First-principles data

CsNaMg2P2 (P4mm) by r²SCAN => εs 11.5